Computed values

When CoBe3 (space group I4/mmm) is calculated with DFT-r2SCAN, the Co 3d orbital occupancy per atom is 7.8 and the barycentre of the filled part of the Co 3d band referenced to the Fermi energy is -2.63 eV.
We ran r²SCAN+rVV10 on GeBrF (space group P21/m, No. 11) and found that its formation energy relative to the convex hull is 40 meV atom⁻¹, its cohesive energy per atom is 3.50 eV/atom and its crystal density is 4.14 g/cm³.